DFT results

(101) Ca4 Sr3 surface [I4/mmm, tetragonal], 9.0 Å thick layer by DFT (r2SCAN) -> DOS near E_F (about ±0.2 eV) 1.409 states/eV per atom
Ca1 Cu2 Sr2 [P4/mbm, tetragonal], Cd atom occupying a Ca lattice site (Cd_Ca), 1 out of 6 by hybrid DFT (HSE06) -> DOS near E_F (about ±0.4 eV) 0.544 states/eV per atom
Cl3 K1 Mn1 [I4/mcm, tetragonal], S atom occupying a Cl lattice site (S_Cl) (2-fold site), 1 out of 24 by mBEEF -> cell spin magnetic moment 0.999 Bohr magnetons, maximum local spin moment 4.537 Bohr magnetons
Ba2 Cu1 O3 [Immm, orthorhombic] by HSEsol -> DOS near E_F (about ±0.4 eV) 0.086 states/eV per atom
LaRhPdSi2 [I-4m2] by PBEsol+DMFT -> calculated band gap 0.00 eV
Al11 Nb1 Ti4 [P4mm, tetragonal], Ta atom occupying a Nb lattice site (Ta_Nb), 1 out of 4 by MS1 -> DOS near E_F (about ±0.4 eV) 0.399 states/eV per atom
Bi1 S4 Sr3 [I4/mmm, tetragonal] by DFT-PBEsol -> E_form -1.67 eV per atom
ordered Cd₀.₄Zn₀.₆Te₀.₂S₀.₂Se₀.₆ [Pm, monoclinic] by Stillinger-Weber (force field) -> speed of sound (shear waves, polycrystal) 2.400 km s⁻¹, θ_D from the mean sound velocity 272.2 K
Au1 Mg1 Sc2 [P4/mmm, tetragonal], Ag atom occupying a Mg lattice site (Ag_Mg), 1 out of 8 by PET-OMat-S (machine-learned potential) -> substitution energy -0.46 eV
Cl2 Fe2 O4 Sr3 [I4/mmm, tetragonal], neutral H interstitial (Hᵢ), cell size N_atoms = 33 by DFT (r2SCAN) -> largest atomic shift in the host crystal 0.398 Å
Co7 Cu1 Nb3 Ti1 [Cm, monoclinic], neutral missing Nb atom (v_Nb) (next to 9 Co, 3 Cu, 3 Nb and 1 Ti), cell size N_atoms = 36 by r2SCAN+rVV10 -> DOS near E_F (about ±0.4 eV) 1.230 states/eV per atom
Cr3 Hf1 N6 Ti2 [P3m1, trigonal], neutral missing Cr atom (v_Cr) (site 1 of 3), cell size N_atoms = 48 by DFT-PBEsol -> DOS near E_F (about ±0.4 eV) 0.446 states/eV per atom, spin polarization near the Fermi level 18.19 %, cell spin magnetic moment 23.29 Bohr magnetons, maximum local spin moment 2.220 Bohr magnetons